lanthanum yttrium zirconium oxide (LaY$_{2}$ZrO) [#123]
functional: DFT-r2SCAN
resistivity times mean free path, ρλ (along c): 10.35 10⁻¹⁶ Ω m²

HfAgCu intermetallic [#107]
functional: DFT-HSE06
formation energy: 0.00 eV per atom

SrLa2SnO6 [R3]
functional: DFT-PBEsol
electron effective mass: 0.54 electron masses

potassium indium chloride (KInCl$_{4}$) [#82]
functional: DFT (LDA)
hole mass (harmonic mean over directions): 1.237 m_e

cadmium aluminum bismuth telluride (CdAlBiTe) [#8]
functional: DFT-r2SCAN
lattice constant a: 7.874 Å
lattice constant b: 4.546 Å
lattice constant c: 7.946 Å
density: 5.887 g/cm³
mean distance to the nearest neighbour: 2.735 Å
mean distance from Cd to its 4 nearest neighbours: 2.853 Å

Be4CdTe5 [I-4m2]
functional: GFN1-xTB (tight binding)
bulk modulus: 76 GPa

zirconium niobium carbide (Zr$_{3}$Nb$_{3}$C$_{4}$) [#5]
functional: PET-OMAD-S (machine-learned potential)
formation energy: -0.68 eV per atom

SiTe$_{2}$ [#122], -0.8% strain applied along the [001] axis
functional: DFT (LDA)
remark: doubtful: it relaxed to a cell whose proportions differ from the given one's by over 8%
computed band gap: 0.49 eV